Calculated properties

ωB97M-V//ωB97X-D3(BJ) gives the gas-phase ion-pair formation e⁻ + Zn(allyl)Me → Zn(allyl)⁺ + CH3⁻ + e⁻ (remark: not checked against measurements) a thermochemical threshold at 0 K of 10.02 eV.

r2SCAN + harmonic transition-state theory predicts that Cl_i diffusion in PtAl2 [Fm-3m] (remark: not checked against measurements; a lower, broken-up form of the interstitial isn't counted; an unconverged hop may be higher; the barrier differs much at the rougher settings that chose the path; most of the impurity would be trapped at vacancies, so a measured diffusivity would be lower) has a common logarithm of the diffusion constant in m² s⁻¹ at 100 °C of -11.6, a common logarithm of the diffusion constant in m² s⁻¹ at 400 °C of -9.9, a common logarithm of the diffusion constant in m² s⁻¹ at 800 °C of -9.2, an apparent activation energy of the diffusion coefficient at 400 °C of 0.27 eV and a common logarithm of the diffusion frequency factor D₀ in m²/s at 400 °C of -7.9.